First-principles data

[r2SCAN] strontium aluminum germanide (Sr4AlGe3) (Pmm2, no. 25): real part of the dielectric constant at a wavelength of 633 nm = 9.9, ε2 at 633 nm = 10
[r2SCAN] Ca3Au2Ga7 (R-3m): real part of the dielectric constant at a wavelength of 633 nm = -13, ε2 at 633 nm = 23
[r²SCAN+rVV10] lanthanum indium telluride (La3InTe2) (Immm, no. 71): real part of the dielectric constant at a wavelength of 633 nm = 0.71, ε2 at 633 nm = 8.9
[r2SCAN] Mg3TiPt12 intermetallic (P4/mmm, no. 123): real part of the dielectric constant at a wavelength of 633 nm = -8.7, ε2 at 633 nm = 37
[r2SCAN] tantalum vanadium carbide (Ta2V3C4) (C2/m, no. 12): real part of the dielectric constant at a wavelength of 633 nm = 1.0, ε2 at 633 nm = 20
[r2SCAN] PdZn3Al12 intermetallic (P4/mmm, no. 123): real part of the dielectric constant at a wavelength of 633 nm = -31, ε2 at 633 nm = 32
[r2SCAN] Mg2PdSn intermetallic (P63/mmc, no. 194): real part of the dielectric constant at a wavelength of 633 nm = -2.0, ε2 at 633 nm = 27
[r2SCAN] ScRh7 intermetallic (Fm-3m, no. 225): real part of the dielectric constant at a wavelength of 633 nm = -29, ε2 at 633 nm = 25
[r2SCAN] zirconium rhodium indium boride (Zr2Rh5InB2) (P4/mbm, no. 127): real part of the dielectric constant at a wavelength of 633 nm = 1.8, ε2 at 633 nm = 22
[r2SCAN] yttrium copper germanide (YCu6Ge2) (P4/mmm, no. 123): real part of the dielectric constant at a wavelength of 633 nm = -7.4, ε2 at 633 nm = 15
[r2SCAN] uranium iridium silicide (UIr2Si2) (I4/mmm, no. 139): real part of the dielectric constant at a wavelength of 633 nm = 6.9, ε2 at 633 nm = 21
[r2SCAN] V4W3Rh intermetallic (Pmmm, no. 47): real part of the dielectric constant at a wavelength of 633 nm = -8.5, ε2 at 633 nm = 30